Calculated properties

| crystal | method | q$_{Hirshfeld}$(Si) in the product [e] | q$_{Hirshfeld}$(Ge) in the product [e] |
|---|---|---|---|
| gas-phase insertion SiH(N(CH3)2)3 + GeH2 → CH3N(CH3)Si(GeH3)(N(CH3)2)N(CH3)CH3 | ωB97X-D3(BJ) | 0.36 | 0.12 |